| formula | space group | system | theory | result |
|---|---|---|---|---|
| sodium mercury selenide (NaHgSe) | C2/m | (010) face, 13.4 Å film | PBEsol | electron affinity (EA) 3.41 eV |
| rubidium potassium zinc phosphide (Rb3KZnP2) | R3m | - | PET-MAD-S 1.6 (machine-learned potential) | heat of formation -0.51 eV/atom |